Calculated properties

Formula; Symmetry; Method; Atomic volume [Å3/atom]
calcium manganese platinum germanide CaMnPtGe2; I-4m2, tetragonal; r2SCAN; 18